Computed values

RaZn2As2 (I4/mmm, no. 139) was studied in r2SCAN+rVV10, where its magnetic moment per atom equals 0.0 μ_B/atom.
CsLa2Te3 (P-3m1, no. 164) was studied in r2SCAN, where its magnetic moment per atom equals 0.0 μ_B/atom.
Within r2SCAN, Ti7In2B12 (R-3m, no. 166) is found to have a magnetic moment per atom of 0.0 μ_B/atom.
TiGe2O6 (P4_2/mnm, no. 136) was studied in r2SCAN+rVV10, where its magnetic moment per atom equals 0.0 μ_B/atom.
Within r2SCAN+rVV10, BaZrBi (I4/mmm, no. 139) is found to have a magnetic moment per atom of 0.0 μ_B/atom.
Heusler Pd2TiAl (Fm-3m) was studied in r2SCAN, where its magnetic moment per atom equals 0.0 μ_B/atom.
Ba2Bi2O7 (Imma, no. 74) was studied in r2SCAN+rVV10, where its magnetic moment per atom equals 0.0 μ_B/atom.
Within r2SCAN, SrBe4O5 (P321, no. 150) is found to have a magnetic moment per atom of 0.0 μ_B/atom.
Sc8Hf6N9 (R-3m) was studied in r2SCAN, where its magnetic moment per atom equals 0.0 μ_B/atom.
Within r2SCAN, Zr3Pt3In2Sb (Imm2, no. 44) is found to have a magnetic moment per atom of 0.0 μ_B/atom.
Within r2SCAN, CoTeSe (P2_1/c, no. 14) is found to have a magnetic moment per atom of 0.3 μ_B/atom.
CaCuP (P6_3/mmc, no. 194) was studied in r2SCANh, where its magnetic moment per atom equals 0.0 μ_B/atom.
ThTiO4 (I4_1/a, no. 88) was studied in PBEsol, where its magnetic moment per atom equals 0.0 μ_B/atom.
Ba3Mg4Ir4 (I4/mmm, no. 139) was studied in r2SCAN+rVV10, where its magnetic moment per atom equals 0.0 μ_B/atom.
Within r2SCAN, SmTiO3 (Pnma) (remark: 4f moments left out; the magnetic order is undecided) is found to have a magnetic moment per atom of 0.2 μ_B/atom.
La2TbAu2As4 (C2/m, no. 12) was studied in LDA (remark: 4f moments left out), where its magnetic moment per atom equals 0.0 μ_B/atom.